rev-vdW-DF2 predicts that Al-terminated γ-TiAl(110) with subsurface interstitial S (indices of the four-atom cell, 1.5 S atoms/nm², most stable site up to 2.15 Å deep) (remark: metastable, as a structure with a displaced host atom lies lower) has a largest displacement of a host atom of 0.58 Å and a strain energy of the host lattice of 1.86 eV.